First-principles data

formula & symmetry & system & functional & maximum local spin moment [Bohr magnetons] \\
\hline
EuHBr & P4/nmm & - & mTASK & 6.782 \\
vanadium dioxide(100) slab & P-1 & 4.6 Å film & HSEsol & 0.801 \\